Simulation summary

crystal & system & method & remark & mean effective coordination number of Ge & mean bond length of Ge [Å] & mean Bader charge of Ge [e] & mean change in the bond vectors far from the dopants [Å] \\
\hline
free-standing (001) slab of antipolar orthorhombic (Pbca) Hf$_{0.5}$Zr$_{0.5}$O$_{2}$ with 6 cation layers & indexed on a 10.0 × 5.2 × 5.1 Å cell, Hf and Zr in alternate planes, bare, doped with 1 Ge for Hf per 53 Å² cell, dopants in the second cation layer & r²SCAN+rVV10 & not checked against measurements & 4.8 & 1.833 & 2.50 & 0.02 \\